PBEsol+D3 gives SrBiO2I (space group Cmcm) (remark: doubtful) a harmonic average of the effective mass of holes over crystal directions of 1.803 m0.
r²SCAN gives diopside (CaMgSi2O6) (space group C2/c) (+1% biaxial strain in the (001) plane) (remark: doubtful) a harmonic average of the effective mass of holes over crystal directions of 1.996 m0.